| Compound | Symmetry | Functional | Result |
|---|---|---|---|
| YIrZn2 | Pnma | r²SCAN | average Bader charge of Y 1.69 e; average Bader charge of Ir -1.68 e; average Bader charge of Zn -0.01 e |
| KNa4Cu3Cl12 | Im-3 | r²SCAN | average Bader charge of K 0.90 e; average Bader charge of Na 0.88 e; average Bader charge of Cu 1.02 e; average Bader charge of Cl -0.62 e |
| Mg4RhPdSi2 | P-6m2 | r²SCAN | average Bader charge of Mg 1.54 e; average Bader charge of Rh -2.82 e; average Bader charge of Pd -2.39 e; average Bader charge of Si -0.48 e |
| Ni4CuGa3 | P4/mmm | r²SCAN | average Bader charge of Ni -0.26 e; average Bader charge of Cu 0.00 e; average Bader charge of Ga 0.34 e |